Calculated properties

HSE06 hybrid DFT run on V_O–2F complex near the Si4O5N2/Si(001) interface, 0.6 Å into the amorphous Si4O5N2 from interface 1 (remark: one site in one model; its depth differs with its charge; not checked against measurements) finished: binding energy (positive if bound) relative to 2 separate atoms of interstitial F 4.7 Å into the amorphous Si4O5N2 (Fermi level at the VBM of Si) = 5.39 eV, binding energy (positive if bound) relative to 2 separate atoms of interstitial F 4.7 Å into the amorphous Si4O5N2 (Fermi level at mid-gap of Si) = 4.27 eV, binding energy (positive if bound) relative to 2 separate atoms of interstitial F 4.7 Å into the amorphous Si4O5N2 (Fermi level at the CBM of Si) = 3.14 eV